Computed values

At the TASK on r²SCAN geometries level, crystalline InGaZnO4 (R3m) containing 7.7×10²⁰ cm⁻³ of substitutional Sb on 6.25% of the Ga positions (Ga and Zn ordered into separate layers, periodic impurities in the neutral charge state, lattice vectors from r2SCAN before doping, SOC off) (remark: not checked against measurements) shows a mean energy of the Sb p level in the conduction band (above the valence band edge) of 5.32 eV, a bottom of the Sb p level in the conduction band (above the valence band edge) of 5.06 eV, a top of the Sb p level in the conduction band (above the valence band edge) of 5.49 eV, a filling of the Sb p level in the conduction band of 0.0 % and a share on Sb of the Sb p level in the conduction band of 31 %.